First-principles data

DyInI<sub>3</sub>Br in P-1 by HSE06 (remark: 4f levels left out) -> calculated minimum direct band gap 3.26 eV, calculated SOC-corrected band gap 3.15 eV
KLa<sub>2</sub>Mn<sub>2</sub>O<sub>7</sub> in I4/mmm by r2SCAN -> width of the hyperbolic energy window 0.00 eV, chroma C* 5, L* 53, a* (+ red, − green) 1, b* component in CIE L*a*b* color space 5, flat-surface absorptance averaged over the solar spectrum 75 %